Computed values

Formula, Case, Method, Remark, Result
Si2H6 adsorbate on the Si termination of hexagonal MoSi2(10-11), -, rev-vdW-DF2, -, "adsorption zero-point energy difference, adsorbed minus free state 0.01 eV; q_Bader(ads) -0.02 e; work function change upon adsorption at one adsorbate per 1.07 nm² -0.15 eV; highest harmonic vibrational frequency of the adsorbate 2158 cm-1"
C6H6 adsorbed on Ni(111), -, rev-vdW-DF2, -, "adsorption zero-point energy difference, adsorbed minus free state -0.05 eV; q_Bader(ads) -0.28 e; work function change upon adsorption at one adsorbate per 0.85 nm² -1.19 eV; highest harmonic vibrational frequency of the adsorbate 3046 cm-1"
CH3CH2NHCH3(ads) on Ir(111), -, rev-vdW-DF2, -, "adsorption zero-point energy difference, adsorbed minus free state 0.06 eV; q_Bader(ads) 0.22 e; work function change upon adsorption at one adsorbate per 1.03 nm² -1.33 eV; highest harmonic vibrational frequency of the adsorbate 3277 cm-1"
TiCpCl3 adsorbed on Si-terminated TiSi(210) (axes b < c < a), -, rev-vdW-DF2, -, "adsorption zero-point energy difference, adsorbed minus free state 0.01 eV; q_Bader(ads) -0.72 e; work function change upon adsorption at one adsorbate per 0.97 nm² -0.30 eV; highest harmonic vibrational frequency of the adsorbate 3166 cm-1"
CH3CH2OH adsorbed on Ru(0001), -, rev-vdW-DF2, -, "adsorption zero-point energy difference, adsorbed minus free state 0.02 eV; q_Bader(ads) 0.02 e; work function change upon adsorption at one adsorbate per 1.02 nm² -0.88 eV; highest harmonic vibrational frequency of the adsorbate 3494 cm-1"
TiCpCl3 adsorbed on Si-terminated C49-TiSi2(021) (axes a < c < b), -, rev-vdW-DF2, -, "adsorption zero-point energy difference, adsorbed minus free state -0.01 eV; q_Bader(ads) -0.72 e; work function change upon adsorption at one adsorbate per 1.36 nm² -0.82 eV; highest harmonic vibrational frequency of the adsorbate 3156 cm-1"
AlHI2 adsorbed on Cu(111), -, rev-vdW-DF2, -, "adsorption zero-point energy difference, adsorbed minus free state 0 eV; q_Bader(ads) 0.22 e; work function change upon adsorption at one adsorbate per 0.9 nm² -0.22 eV; highest harmonic vibrational frequency of the adsorbate 1870 cm-1"
adsorbed MoOCl2 on Si-terminated Mo3Si(110), -, rev-vdW-DF2, "some starts fell apart, so it may be short-lived", "adsorption zero-point energy difference, adsorbed minus free state 0.03 eV; q_Bader(ads) -1.46 e; work function change upon adsorption at one adsorbate per 1.35 nm² 0.72 eV; highest harmonic vibrational frequency of the adsorbate 541 cm-1"
"HfCl3/HfSi(210) adsorption system (Si-terminated surface, crystal axes chosen so that b < c < a)", -, rev-vdW-DF2, -, "adsorption zero-point energy difference, adsorbed minus free state 0.03 eV; q_Bader(ads) -0.12 e; work function change upon adsorption at one adsorbate per 1.07 nm² 0.22 eV; highest harmonic vibrational frequency of the adsorbate 348 cm-1"
Al(Me-amd)(C2H5)2* on mixed Al/Sc-terminated Al3Sc(111), "Me-amd: N,N'-dimethylacetamidinate", rev-vdW-DF2, -, "adsorption zero-point energy difference, adsorbed minus free state 0.04 eV; q_Bader(ads) -0.67 e; work function change upon adsorption at one adsorbate per 2.03 nm² -0.64 eV; highest harmonic vibrational frequency of the adsorbate 3085 cm-1"
atomic Zn adsorbed on Mo(110), -, rev-vdW-DF2, -, "adsorption zero-point energy difference, adsorbed minus free state 0.02 eV; q_Bader(ads) -0.06 e; work function change upon adsorption at one adsorbate per 1.12 nm² -0.18 eV; highest harmonic vibrational frequency of the adsorbate 153 cm-1"
CH3CHCH2 adsorbed on N/Ti-terminated TiN(100), -, rev-vdW-DF2, -, "adsorption zero-point energy difference, adsorbed minus free state 0.03 eV; q_Bader(ads) -0.06 e; work function change upon adsorption at one adsorbate per 1.07 nm² -0.27 eV; highest harmonic vibrational frequency of the adsorbate 3129 cm-1"